Calculated properties

* tetragonal intermetallic CaSc2Ni3 (P4/mmm): r2SCAN plasma frequency 5.47 eV, root-mean-square Fermi velocity 5.58 ×10⁵ m/s, ρ·λ 9.68 ×10⁻¹⁶ Ω m², lowest plasma frequency ω_p 5.03 eV, maximum plasma frequency 5.68 eV, resistivity–mean free path product along the best axis 9.17 ×10⁻¹⁶ Ω m²
* triclinic neptunium plutonium oxide (Np6PuO12) (P-1): r2SCAN+U plasma frequency 0.50 eV, root-mean-square Fermi velocity 0.53 ×10⁵ m/s, ρ·λ 111 ×10⁻¹⁶ Ω m², lowest plasma frequency ω_p 0.25 eV, maximum plasma frequency 0.77 eV, resistivity–mean free path product along the best axis 52.0 ×10⁻¹⁶ Ω m²
* hexagonal intermetallic CaLaPd4In2 (P-6m2): r2SCAN plasma frequency 4.90 eV, root-mean-square Fermi velocity 6.44 ×10⁵ m/s, ρ·λ 13.8 ×10⁻¹⁶ Ω m², lowest plasma frequency ω_p 3.90 eV, maximum plasma frequency 5.34 eV, resistivity–mean free path product along the best axis 11.8 ×10⁻¹⁶ Ω m²
* orthorhombic intermetallic Y2ZnAl3 (Fmmm): r2SCAN plasma frequency 4.17 eV, root-mean-square Fermi velocity 5.67 ×10⁵ m/s, ρ·λ 17.1 ×10⁻¹⁶ Ω m², lowest plasma frequency ω_p 4.02 eV, maximum plasma frequency 4.41 eV, resistivity–mean free path product along the best axis 15.5 ×10⁻¹⁶ Ω m²